Simulation summary

1. tin substituting for gallium at the Pt(001)/GaAs(001) interface, 1.56×10¹⁴ atoms/cm²: DFT-HSE06 (remark: a lone dopant may differ; an idealized interface; the same calculation in r2SCAN failed its lab check on Si and Ge) electron barrier 1.02 eV, hole barrier 0.33 eV
2. Sn (100) coating on Al₂O₃ (100) (β-gallia type): r2SCAN+rVV10 with HSE06 band edges electron barrier 2.77 eV
3. GdSb (100)/ZrS₂ (0001) interface: r2SCAN+rVV10 with HSE06 band edges (remark: this method failed a lab check: a barrier's change between two metals on one substrate; 4f levels left out) electron barrier 0.22 eV, hole barrier 1.45 eV
4. Ta2Ni on InAlAs2(001): r2SCAN with HSE06 band edges (remark: this method failed its lab check) electron barrier 0.66 eV, hole barrier 0.70 eV